Simulation summary

formula	space group	functional	maximum thickness-shear electromechanical coupling coefficient k² [%]	maximum effective transverse piezoelectric stress constant of a clamped thin film [C/m2]	maximum piezoelectric energy-harvesting figure of merit (FOM) [GPa]
Ca3Si9B36C	R3m	DFT (r2SCAN)	0.0	0.00	0